Calculated properties

orthorhombic Ba3Pb5 (Cmcm), DFT-r2SCAN optimised structure, b_0 < a_0 < c_0 by LAK + Boltzmann transport with a constant mean free path (remark: not checked against measurements) => transverse Lorentz-force magnetoresistance Δρ/ρ (mean over three axes, B × MFP = 100 T nm) 3.1 %, transverse Lorentz-force magnetoresistance Δρ/ρ (mean over three axes, B × MFP = 1000 T nm) 84 %, longitudinal orbital magnetoresistance Δρ/ρ at Bℓ = 100 T nm, averaged over three axes 2.0 %, longitudinal orbital magnetoresistance Δρ/ρ at Bℓ = 1000 T nm, averaged over three axes 32 %
the gas-phase reaction V(OMe)4 + NH3 → V(NH2)(OMe)3 + MeOH by transition-state theory on ωB97M(2)//PBE0-D3(BJ) (remark: not checked against measurements; the barrier from the reactants' complex may be much higher) => log10 of the effective first-order rate constant in s⁻¹ for 100 Pa of coreactant at 200 °C -4.0, log10 of the effective first-order rate constant in s⁻¹ for 100 Pa of coreactant at 300 °C -2.8, log10 of the effective first-order rate constant in s⁻¹ for 100 Pa of coreactant at 400 °C -2.0
amorphous phase of In-Ga-Zn-O with 2:1:1 cation stoichiometry, O atom (bonded to 3 In at 2.04 to 2.06 Å), sample 4, generated by quenching, no defect introduced by DFT-r2SCAN (remark: such values missed their lab check; a learned potential made the glass) => C_Q (e²qQ/h) of ¹⁷O 4.81 MHz, electric-field-gradient (EFG) asymmetry η 0.37
gaseous AlCl(AsH3), name: (arsine)chloroaluminium by ωB97M-V without VV10//ωB97X-D3(BJ) => dipole moment 2.09 D
gaseous Hf(NMe2)(OH)2⁺, singlet, cation of: (dimethylamido)dihydroxohafnium by ωB97X-D3(BJ) => Hf–N distance 1.966 Å, center-to-ligand Hf-O separation 1.891 Å, N–Hf–O angle 111 degrees, bond angle ∠(O–Hf–O) 123 degrees
orthorhombic zirconium monosilicide (Cmcm), 0.2 at.% Zr-rich by PBEsol + transition-state theory with r²SCAN vibrations (remark: the same calculation in r2SCAN missed its lab check on diffusion in compounds; a lower path may exist) => activation energy for net-transport (non-tracer) diffusion of Zr along the c axis at 300 °C 2.53 eV, log₁₀(D_c / cm² s⁻¹) for net Zr transport at 100 °C (non-tracer) -38.0, log₁₀(D_c / cm² s⁻¹) for net Zr transport at 300 °C (non-tracer) -26.0, log₁₀(D_c / cm² s⁻¹) for net Zr transport at 400 °C (non-tracer) -22.7
gas-phase ion-pair formation e⁻ + CH2=CMeCOOMe → CH3C(CH2)CO2⁻ + CH3⁺ + e⁻, parent molecule: methyl methacrylate by PBE0-D3(BJ)//ωB97X-D3(BJ) (remark: not checked against measurements) => 0 K thermochemical threshold energy 10.33 eV
diamond cubic Si (Fd-3m), Hf on Si's site, neutral, Hf relaxed off the site by r²SCAN + T-matrix (remark: not checked against measurements) => resonance frequency for phonon scattering 1.2 THz
atomic O on bare a-InGaZnO4, surface coverage 0.86 /nm² by rev-vdW-DF2//r²SCAN+rVV10 (remark: not checked against measurements; one small patch, and a learned potential made the glass; a bond of the surface opens) => adsorption energy E_ads (negative = exothermic) -2.78 eV, adsorption energy E_ads, with ½ E(O2) as the adsorbate reference 0.30 eV
interstitial H near the HfO2/Si(001) interface, 2.2 Å into the amorphous HfO2 from interface 1, the upper (001) face of Si against HfO2, bonded to 1 O at charge +1, bonded to 1 Hf + 1 Si at charge -1, Fermi level at the VBM of Si, against H2 molecules by DFT-HSE06 (remark: one site in one model; not checked against measurements) => defect formation energy in charge state +1 -0.96 eV
two-atom system of uncharged P and Ru in free space, lowest of the calculated electronic states by scalar-relativistic r²SCAN => energy of the highest occupied orbital at an internuclear distance of 1.8 Å -4.44 eV, energy of the highest occupied orbital at an internuclear distance of 2 Å -4.44 eV
amorphous phase of In-Ga-Zn-O with 5:1:6 cation stoichiometry, Zn atom (bonded to 4 O; 2.63 Å from the defect) at interstitial H (charge +1; as a hydroxyl; nearest metals Zn at 2.3 Å, In at 2.4 Å, In at 2.5 Å, Zn at 2.6 Å and In at 3.0 Å) by DFT-r2SCAN (remark: not checked against measurements; a learned potential made the glass; without the cell's charged background, about 0.2 eV higher per unit of positive charge; with the core hole its sign may differ) => initial-state Zn 1s core-level shift (CLS) from the mean Zn binding energy in the defect-free film 0.23 eV, Zn 1s binding energy shift without final-state effects, relative to the same atom in the absence of the defect 0.11 eV
gas-phase dissociation NiCl2(py)⁺ → NiCl(py)⁺ + Cl, py: pyridine by ωB97M-V//ωB97X-D3(BJ) (remark: not checked against measurements; a ground state's spin is unsure; spin-contaminated) => dissociation energy D_0 1.20 eV
CO adsorbate on an ε-TaN(10-11) slab with N termination by detailed balance with unit sticking on RPBE//rev-vdW-DF2 (remark: the same calculation in rev-vdW-DF2 missed its lab check on binding energies) => log10(k_des/s⁻¹) at 200 °C 4.4, log10(k_des/s⁻¹) at 300 °C 6.6, log10(k_des/s⁻¹) at 400 °C 8.1
a-InGaO (In:Ga = 3:1), O atom (bonded to 2 In and 2 Ga at 1.89 to 2.45 Å), sample 1, generated by quenching, no defect introduced by DFT-r2SCAN (remark: such values missed their lab check; a learned potential made the glass) => C_Q (e²qQ/h) of ¹⁷O 3.11 MHz, electric-field-gradient (EFG) asymmetry η 0.78
gas-phase dissociative electron attachment e⁻ + GeCl3(acac) → GeCl2(acac)⁻ (rearranged) + Cl, acac: acetylacetonato by ωB97M-V//ωB97X-D3(BJ) (remark: not checked against measurements) => 0 K thermochemical threshold energy 0.07 eV